Simulation summary

Q: What does r2SCAN+U give for W2CuEuO8 in #2?
A: The ΔE_f is -2.29 eV per atom.

Task: estimate the HSE06 result for Cu8O8(NO3) in Fmm2.
Answer: theoretical energy gap 0.64 eV